According to r2SCAN meta-GGA, tetragonal Ba3LaAg4 in P4/mmm has a mean density of states in a window of roughly ±0.4 eV centred on EF of 0.825 states/eV per atom.

According to WC, a Bi_Mg center in AlB2-type magnesium diboride in P6/mmm (12.5% Bi) has a mean density of states in a window of roughly ±0.4 eV centred on EF of 0.218 states/eV per atom.